DFT results

PW91 run on GePH6F, freestanding sheet finished: electron effective mass = 0.52 m_0
PBE run on HInO2 (#205) finished: electron effective mass = 0.20 m_0
PBEsol run on ordered Sc0.6In0.4N (#166), ε_biax = -1.2% in the (0001) plane finished: electron effective mass = 0.57 m_0
PBEsol run on Hf2Zr2GeO10 (R-3m) finished: electron effective mass = 2.55 m_0
rev-vdW-DF2 run on ordered W0.5Mo0.5O3 (#11), -3% [001] uniaxial strain, lateral dimensions fixed finished: electron effective mass = 0.52 m_0
PBEsol run on Li2ZrSO6 (#146) finished: electron effective mass = 0.93 m_0
PBE run on Ca2AlTaO6 (P4/mmm) (remark: doubtful) finished: electron effective mass = 0.41 m_0
PBE run on NaLaZr2O6 (#121) finished: electron effective mass = 1.23 m_0
PBE run on Zn2InAl3O8 (Cm), -4.5% biaxial strain in the (010) plane, other dimensions held finished: electron effective mass = 0.32 m_0
PBEsol run on Li7VAs4 (#15), strained +2.4% in shear between [100] and [010] finished: electron effective mass = 1.58 m_0
PBEsol run on gallium(III) phosphide, under uniaxial strain of -2% in the [110] direction finished: electron effective mass = 0.31 m_0 [experiment: unstrained GaP (zincblende, F-43m): electron mass 0.35 m_e]
PBEsol run on Mg2CdCaSe4 (#8), ε_biax = +3% in the (001) plane finished: electron effective mass = 0.18 m_0